Calculated properties

Crystal	Symmetry	Case	Theory	Remark	Result
MnAl (manganese aluminum)	No. 123	Ni replacing Mn (NiMn), 6.25% Ni-doped	r²SCAN	-	average DOS within approximately ±0.4 eV of the Fermi level 0.509 states/eV per atom; spin polarization ratio near the Fermi energy -39.90 %; net spin magnetisation per cell 38.08 Bohr magnetons; largest single-site spin moment (m_max) 2.722 Bohr magnetons
PtTaNbTe6	No. 8	-	rVV10	-	average volume per atom 28.4 Å^3/atom
Ba3Zr2TaO9	No. 164	neutral antisite Zr on the Ba sublattice (ZrBa) (site 2 of 2), 30-atom supercell, elemental reference states	PBEsol	-	formation energy E_f 3.72 eV
SrNi2ZnF8	No. 65	O replacing F (OF) (next to 2 Ni and 1 Zn), 1 of 32 replaced	HSE06	-	net spin magnetisation per cell 17 Bohr magnetons; largest single-site spin moment (m_max) 1.818 Bohr magnetons
Cu3AsS4	No. 215	neutral S vacancy (VS), 32-atom supercell, elemental reference states	r2SCAN+SOC	doubtful: it includes the strain energy of another functional's geometry	formation energy E_f 0.98 eV
HgZnTe2	No. 21	neutral interstitial Te (Te_i), 24-atom supercell, elemental reference states	PBEsol	doubtful: the cell may not be fully relaxed	formation energy E_f 1.90 eV
Cs4CdZnPb2	C2/m	Ag substituting for Cd, 1 in 4	BEEF-vdW	doubtful: the moment doesn't fit the electron count, so bands are partly filled on this k-mesh	net spin magnetisation per cell 0.776 Bohr magnetons; largest single-site spin moment (m_max) 0.082 Bohr magnetons
Sr3LaFe4O12	No. 229	neutral O vacancy (VO), 40-atom supercell	BEEF-vdW	doubtful	net spin magnetisation per cell 27.05 Bohr magnetons
SrRhAs	No. 194	(11-20) facet, 6.2-Å-thick slab	HSE06	doubtful: it includes the strain energy of another functional's geometry	surface energy σ 0.92 J m-2
Cd2HgS3	No. 1	Bi replacing Cd (BiCd) (site 2 of 3), 1 of 12 replaced	r²SCAN	-	ΔE_sub 2.34 eV
CeY3Ag8In4	No. 221	-	PBEsol	-	average volume per atom 20.6 Å^3/atom
IrWO5	No. 6	-	HSE06	-	average DOS within approximately ±0.4 eV of the Fermi level 0.191 states/eV per atom
SrLaFeSnO6	Pc	Sb substituting for Sn, 1 in 4	PBEsol	not the ground state	computed maximum gap around the Fermi energy 0.296 eV; computed energy of the lowest unoccupied state relative to the highest occupied state 0.000 eV
MgIrNiGa	No. 216	Co replacing Ni (CoNi), 1 of 8 replaced	HSE12	-	average DOS within approximately ±0.4 eV of the Fermi level 0.245 states/eV per atom
Ta4NbW	No. 123	(110) facet, 4.6-Å-thick slab	HSE06	-	WF 4.71 eV
Cr8Rh	I4/mmm	-	HSE06	-	average DOS within approximately ±0.2 eV of the Fermi level 0.596 states/eV per atom
ScGaAl2N4	No. 65	neutral Sc vacancy (VSc), 32-atom supercell, elemental reference states	SCAN+rVV10	doubtful: it includes the strain energy of another functional's geometry	formation energy E_f 8.68 eV
Rh2Pt3	No. 139	-	BEEF-vdW	doubtful: it includes the strain energy of another functional's geometry	formation energy per atom 0.01 eV/atom
CdSiN2	No. 122	(110) facet, 10.1-Å-thick slab	PBEsol	-	conduction band minimum below the vacuum level 4.21 eV
SrMgAg	-	slab model of the (100) surface, ~8 Å thick, indexed on the ordered crystal's axes, outermost Ag replaced by Pt	LDA	doubtful	average DOS within approximately ±0.2 eV of the Fermi level 0.628 states/eV per atom
Mn2Co3Al	Cmmm	-	PBEsol	-	lattice parameter along the a axis 3.953 Å; b 11.87 Å; unit-cell parameter c 2.843 Å; ρ 7.811 g/cm³; nearest-neighbor distance averaged over all atoms 2.422 Å; shortest nearest-neighbor distance 2.419 Å
Cd4ZrTiO8	No. 17	-	HSE06	doubtful: it includes the strain energy of another functional's geometry	ΔH_mix relative to Cd2TiO4 (P4322) and Cd2ZrO4 (P4322) 4.275 meV per atom
CaYNi2As2	P-3m1	neutral Ca vacancy, 24-atom cell	r²SCAN	-	average DOS within approximately ±0.4 eV of the Fermi level 0.668 states/eV per atom
HfRh4Zn2Ga	P4/mmm	neutral Hf-on-Rh antisite, 32-atom cell, from the pure elements	PET-OMAD-S (machine-learned potential)	-	formation energy E_f 1.84 eV
TiIrCoAl	P4mm	(110) surface, 6.4 Å film	PBEsol	-	WF 4.84 eV
CsKSiF6	No. 216	-	PBEsol	-	formation energy per atom -3.19 eV/atom
Pd6Ag2B	No. 225	(111) facet, 13.9-Å-thick slab	r²SCAN	-	nearest-neighbor distance averaged over all atoms 2.237 Å; film thickness (nucleus to nucleus) 11.70 Å; shortest nearest-neighbor distance 2.054 Å
CuAuLi8	No. 88	-	WC	doubtful: it includes the strain energy of another functional's geometry	formation energy per atom -0.12 eV/atom
HfZr2Ag	-	slab model of the (110) surface, approximately 9 Å thick, with Ti on the outermost Zr sites	HISS	-	WF 3.22 eV
Ba3Sr2Ca	No. 6	-	r²SCAN	-	average DOS within approximately ±0.4 eV of the Fermi level 1.578 states/eV per atom; highest zone-center phonon frequency of the computed cell 102.1 cm⁻¹; ΔH_mix relative to Ba5Ca (P-62m) and Sr5Ca (P-62m) 2.360 meV per atom
TiIrAl5	P4/mmm	Ag substituting for Ir, 1 in 4	WC	doubtful: it includes the strain energy of another functional's geometry	ΔE_sub 2.78 eV
Nb4W3Mo2	No. 164	-	PBEsol	-	computed band-gap energy 0.00 eV